Calculated properties

We ran GFN1-xTB (tight binding) on SnSi4Ge5 (Cm) (remark: doubtful) and found that its mean electron effective mass is 0.34 m_e.
We ran DFT (LDA) on Ge₈Se₃Te₅ (Cm) and found that its mean electron effective mass is 0.31 m_e.
When Na₂KS₃ (Amm2) (+1.5% axial strain in the [100] direction) is calculated with DFT-PBE, the mean electron effective mass is 0.51 m_e.
We ran SCAN on wurtzite CdTe and found that its mean electron effective mass is 0.08 m_e. Experimentally, CdTe (F-43m) has an electron mass of 0.11 m_e (density-of-states).
When ScNbO₄ (Cmmm) (strained +2.4% in shear between [100] and [001]) is calculated with DFT-r2SCAN, the mean electron effective mass is 0.87 m_e.
When Pt4S5Se3 (Cm) is calculated with revPBE (remark: doubtful), the mean electron effective mass is 0.34 m_e.
When cubic GaP is calculated with DFT-PBEsol, the mean electron effective mass is 0.31 m_e. As measured, it has an electron mass of 0.35 m_e (zincblende, X minimum).
When ZrSnO₄ (C2) (biaxially strained by +1% in the (001) plane) is calculated with DFT-r2SCAN, the mean electron effective mass is 0.73 m_e.
We ran DFT-PBEsol on cubic perovskite SrHfO₃ and found that its mean electron effective mass is 0.46 m_e.
When monoclinic WO₃ (P2₁/c) (biaxially strained by +2% in the (001) plane) is calculated with DFT-r2SCAN, the mean electron effective mass is 0.35 m_e. In experiments on unstrained WO3 (P21/c), the electron mass is 0.9 m_e (298 K, approximate value).
When Ga2AlN3 (Imm2) (+1% uniaxial strain along [010]) is calculated with r2SCAN+rVV10+SOC, the mean electron effective mass is 0.22 m_e.
When Cs2SiP2 (Ibam) (-1.5% uniaxial strain along [010], other dimensions held) is calculated with DFT-PBEsol, the mean electron effective mass is 0.55 m_e.
We ran DFT (LDA) on PbAs2S4 (Pnma) (at 4 GPa) and found that its mean electron effective mass is 0.25 m_e.
When cubic double perovskite Sr₂ZnMoO₆ is calculated with DFT-PBE, the mean electron effective mass is 1.58 m_e.
When demicheleite-(Cl) (BiSCl) (biaxially strained by +0.5% in the (001) plane) is calculated with DFT-r2SCAN, the mean electron effective mass is 0.70 m_e.
We ran DFT-PBE on ScInAl₂N₄ (P3m1) and found that its mean electron effective mass is 0.30 m_e.
When GeSi4C5 (I-4m2) (+1.2% uniaxial strain along [110]) is calculated with DFT (LDA) (remark: doubtful), the mean electron effective mass is 0.29 m_e.
We ran DFT (LDA) on Sr₂HfTiO₆ (Amm2) (biaxially strained by +1.5% in the (001) plane) and found that its mean electron effective mass is 1.87 m_e.
We ran DFT-r2SCAN on Pb3Sn2Se2Te3 (I4mm) (+3% uniaxial strain along [110]) and found that its mean electron effective mass is 0.34 m_e.
When Ta₃NbN₄O₄ (Cm) (biaxially strained by -2% in the (100) plane) is calculated with GLLB-SC (remark: doubtful), the mean electron effective mass is 0.82 m_e.
We ran DFT-PBEsol on HfGeSi₄N₈ (Pm) (biaxially strained by -2.4% in the (001) plane) (remark: doubtful) and found that its mean electron effective mass is 1.28 m_e.
When CsPbClBr₂ (P4/mmm) (-1.5% axial strain in the [100] direction) is calculated with DFT (LDA), the mean electron effective mass is 0.17 m_e.
We ran PBE+D3(BJ) on SbAlSe₂Te (R3m) (remark: doubtful: the gap is so narrow that the bands may be inverted) and found that its mean electron effective mass is 0.23 m_e.
When BaCaHfZrO6 (I-4) (+1% biaxial strain in the (100) plane) is calculated with DFT-r2SCAN, the mean electron effective mass is 1.16 m_e.